Within ωB97M-V//ωB97X-D3(BJ), an intermediate of the gas-phase reaction MoH2Cp2 + Si(OCH3)(OSiH3)3 → MoH(OSi(OSiH3)3)Cp2 + CH4 (singlet, whose only reacting bonds are the old Mo-H and the new C-H; second reactant: a molecular model of a methoxy group; surface modeled: silica) (remark: not checked against measurements) is found to have a relative enthalpy at 298 K (vs. separated reactants) of 70.9 kJ mol⁻¹. Within ωB97M-V//ωB97X-D3(BJ), the product adduct in the gas-phase ligand-exchange reaction of RhCl3 with SiH2I2 to give RhCl2I and SiH2ClI (singlet) (remark: not checked against measurements; a ground state's spin is unsure) is found to have a relative enthalpy at 298 K (vs. separated reactants) of -153.5 kJ mol⁻¹. the prereaction complex for gas-phase formation of Sn(CH3O)4 and HCl from Sn(CH3O)3Cl and CH3OH by protonolysis (singlet) was studied in ωB97M-V//ωB97X-D3(BJ) (remark: not checked against measurements), where its relative enthalpy at 298 K (vs. separated reactants) equals -51.1 kJ mol⁻¹. Within r2SCAN-D4//ωB97X-D3(BJ), an intermediate in the gas-phase ligand-exchange reaction WH3F3 + AlH3 → WH4F2 + AlH2F (singlet, with both the old and the new bonds) (remark: not checked against measurements) is found to have a relative enthalpy at 298 K (vs. separated reactants) of -173.8 kJ mol⁻¹. Within ωB97M-V//ωB97X-D3(BJ), the product complex of the gas-phase ligand exchange In(CH3)3 + Al(N(CH3)2)3 → In(N(CH3)2)(CH3)2 + Al(N(CH3)2)2(CH3) (singlet) (remark: not checked against measurements) is found to have a relative enthalpy at 298 K (vs. separated reactants) of -181.2 kJ mol⁻¹. an intermediate in the gas-phase ligand-exchange reaction WHCl5 + BH3 → WH2Cl4 + BH2Cl (singlet, with both the old and the new bonds) was studied in ωB97M-V//ωB97X-D3(BJ) (remark: not checked against measurements), where its relative enthalpy at 298 K (vs. separated reactants) equals -129.8 kJ mol⁻¹. Within PW6B95-D3(BJ)//ωB97X-D3(BJ), the reactant complex of the gas-phase protolysis Sc(MeCp)3 + CH3OH → Sc(CH3O)(MeCp)2 + MeCpH (singlet; MeCpH: 1-methylcyclopentadiene) (remark: not checked against measurements) is found to have a relative enthalpy at 298 K (vs. separated reactants) of -47.4 kJ mol⁻¹. an intermediate of the gas-phase ligand exchange Hf(N(CH3)2)3Cp + AlCl3 → Hf(N(CH3)2)2CpCl + Al(N(CH3)2)Cl2 (singlet, with both the old and the new bonds, off the path) was studied in PBE0-D3(BJ)//ωB97X-D3(BJ) (remark: not checked against measurements), where its relative enthalpy at 298 K (vs. separated reactants) equals -189.6 kJ mol⁻¹. Within PW6B95-D3(BJ)//ωB97X-D3(BJ), the pre-reactive complex for gas-phase ligand exchange between Mo(CH3)F5 and Al(CH3)3 to form Mo(CH3)2F4 and Al(CH3)2F (singlet) (remark: not checked against measurements) is found to have a relative enthalpy at 298 K (vs. separated reactants) of -45.6 kJ mol⁻¹. Within PBE0-D3(BJ)//ωB97X-D3(BJ), the post-reaction complex of the abstraction Al(CH3)3 + NH2 → Al(CH2)(CH3)2 + NH3 in the gas phase (doublet) (remark: not checked against measurements) is found to have a relative enthalpy at 298 K (vs. separated reactants) of -131.1 kJ mol⁻¹. Within PW6B95-D3(BJ)//ωB97X-D3(BJ), the pre-reactive complex for gas-phase ligand exchange between TaH3I2 and BH3 to form TaH4I and BH2I (singlet) (remark: not checked against measurements) is found to have a relative enthalpy at 298 K (vs. separated reactants) of -219.6 kJ mol⁻¹. Within PBE0-D3(BJ)//ωB97X-D3(BJ), the product adduct in the gas-phase ligand-exchange reaction of In(CH3)F2 with Al(CH3)3 to give In(CH3)2F and Al(CH3)2F (singlet) (remark: not checked against measurements) is found to have a relative enthalpy at 298 K (vs. separated reactants) of -315.3 kJ mol⁻¹. Within r2SCAN-D4//ωB97X-D3(BJ), the product adduct in the gas-phase ligand-exchange reaction of Mo(CH3)3F3 with Al(CH3)3 to give Mo(CH3)4F2 and Al(CH3)2F (singlet) (remark: not checked against measurements) is found to have a relative enthalpy at 298 K (vs. separated reactants) of -177.8 kJ mol⁻¹. the pre-reaction complex of the gas-phase ligand exchange VCl4 + SiH3N(CH3)2 → V(N(CH3)2)Cl3 + SiH3Cl (doublet) was studied in PBE0-D3(BJ)//ωB97X-D3(BJ) (remark: not checked against measurements), where its relative enthalpy at 298 K (vs. separated reactants) equals -45.9 kJ mol⁻¹. Within PW6B95-D3(BJ)//ωB97X-D3(BJ), the pre-reactive complex for gas-phase ligand exchange between MoO2F2 and SiH(CH3)3 to form MoH(O)2F and SiF(CH3)3 (singlet) (remark: not checked against measurements) is found to have a relative enthalpy at 298 K (vs. separated reactants) of -21.9 kJ mol⁻¹. the reactant complex of the gas-phase protolysis Mo(N(CH3)2)4 + CH3CH(CH3)OH → Mo(CH3CH(CH3)O)(N(CH3)2)3 + HN(CH3)2 (singlet) was studied in PBE0-D3(BJ)//ωB97X-D3(BJ) (remark: not checked against measurements), where its relative enthalpy at 298 K (vs. separated reactants) equals -27.9 kJ mol⁻¹.